PET-OMAD-S (machine-learned potential) predicts that NbSnC2 in R3m has an incompressibility of 158 GPa.
PBE gives sinoite (Si₂N₂O) (+2.4% axial strain in the [010] direction) a static dielectric constant κ of 6. Experiment gives unstrained Si2N2O (orthorhombic, Cmc21) a static permittivity of 6.1 (ceramic, sintered with Li2O additive).
PBE gives Hf₂ZrTiN₄ in Pmm2 (ε_biax = -1% in the (001) plane) a longest N bond length in the first coordination shell of 2.310 angstrom and a relative change in the (001) interplanar spacing of 0.702 %.
PBE gives SnWO₅ in Pmc2₁ a longest W bond length in the first coordination shell of 1.887 angstrom.
LDA predicts that B2 GdCu (at 4 gigapascals) has a spin polarization near EF of -8.24 % and a largest on-site spin moment of 6.940 Bohr magnetons.
PBE predicts that Li₁₆Nb₂N₈O in R-3 (ε_biax = -0.75% in the (11-20) plane) has a strain energy of 0.620 meV/atom and a direction-averaged in-plane stress σip (positive for tension) of -1.305 GPa.
r²SCAN gives Cd₃Hg₃Zn₂Se₈ in Cmm2 (ε_biax = +2.4% in the (001) plane) a mean atomic volume of 28 Å³ per atom.
PBE gives Sr₂MgB₂O₆ in C2/m a conduction-band effective mass of 0.49 m₀.